Calculated properties

AgIn4Ni (space group P4/mmm, tetragonal) / DFT (r2SCAN) / ΔEf: 0.0 eV per atom
Sn2Cd2MgSe5 (space group R-3m, rhombohedral), R-3m order with 40% unlike pairs / DFT (r2SCAN) / total energy with respect to the R3m configuration with 20% unlike-atom pairs: 0.218 meV per atom
hexagonal strontium nickelate, -3% uniaxial strain along [1-100] / HISS / theoretical band gap Eg: 3.6 eV
Ga4Al3NSb6 (space group R3m) / MACE-MPA-0 (machine-learned potential) (remark: without LO-TO splitting) / ω_max(Γ): 538 cm-1
Ga2BaP2O7 (space group R32, rhombohedral) / vdW-DF-cx (remark: doubtful: the cell's symmetry or starting geometry may have kept it from a lower structure) / theoretical band gap Eg: 3.3 eV
ThNa2P2 (space group P-3m1, trigonal) / r2SCAN+SOC / theoretical min. direct gap: 1.916 eV
Ba2TaO4 (space group I4/mmm) / TM / mean density of states in a window of roughly ±0.2 eV centred on EF: 0.299 states/eV per atom
Co5RuW2 (space group Amm2, orthorhombic), +3% uniaxial strain along [010], other dimensions held / r2SCAN+rVV10 / mean density of states in a window of roughly ±0.2 eV centred on EF: 0.888 states/eV per atom
Mg7Tl (space group P-6m2) / MACE-MPA-0 (machine-learned potential) (remark: without LO-TO splitting) / ω_max(Γ): 219 cm-1
Cr4LaSe8 (space group R-3m, rhombohedral), spins ferromagnetic / HSEsol / largest atomic spin magnetic moment: 3.176 μB
Ni5Co5Fe2 (space group C2/m, monoclinic) / DFT-PBEsol / smallest first-neighbour distance of nickel: 2.426 Å / longest Ni bond length in the first coordination shell: 2.483 Å
Sc8B2N2Se3S (space group C2/m, monoclinic) / DFT (r2SCAN) / mean bond length between the B site and its 6 nearest neighbours: 2.389 Å
CdUSr2O6 (space group Fm-3m, cubic) / LDA+U / cell volume per atom: 15 A^3/atom
Sn2Rh (space group Fm-3m, cubic) / DFT-PBEsol / ΔEf: -0.4 eV per atom
Hg4CdSe5 (space group I-4, tetragonal) / Stillinger-Weber (force field) / stiffness matrix element C44: 25.10 GPa / Poisson's ratio (Hill): 0.322 / speed of sound (longitudinal, polycrystalline): 3.211 km/s / shear sound speed (polycrystalline): 1.644 km/s / θD from elastic constants: 180.4 K
FeCoPtMn5 (space group Pmm2) / DFT (r2SCAN) / net magnetization: 2.4 μ_B/atom